transition-state theory on r²SCAN+rVV10 run on hydroxylated α-cristobalite SiO₂(101) (4.9 OH/nm², single silanols), etch step (*O)3SiCl + HF(g) → (*O)2SiClF + *OH (HF breaking the Si-O back bond), 1.63 nm² surface cell (remark: this method missed its lab check on barriers) finished: common logarithm of the rate in s⁻¹ per empty site for crossing the barrier from the gas at 1 Torr and 250 °C = -6.4, common logarithm of the rate in s⁻¹ per empty site for crossing the barrier from the gas at 1 Torr and 600 °C = -2.8, log10 of the rate constant in s⁻¹ for passage from the adsorbed state through the TS at 25 °C = -13.3, log10 of the rate constant in s⁻¹ for passage from the adsorbed state through the TS at 250 °C = -2.3, log10 of the rate constant in s⁻¹ for passage from the adsorbed state through the TS at 600 °C = 3.5
transition-state theory on RPBE//r²SCAN+rVV10 run on chlorine-covered silicon (001)-2×1 surface with its in-plane lattice parameter changed by −1.5%, reaction SiCl2(g) + Cl* → SiCl3* (insertion in a surface bond) at a surface Si atom, 2.29 nm² surface cell (remark: not checked against measurements) finished: lg(r/s⁻¹) per free surface site, gas → TS, 1 Torr, 400 °C = -7.5, lg(r/s⁻¹) per free surface site, gas → TS, 1 Torr, 600 °C = -5.5, lg(r/s⁻¹) per free surface site, gas → TS, 1 Torr, 800 °C = -4.2, lg(r/s⁻¹) per free surface site, gas → TS, 1 Torr, 1000 °C = -3.2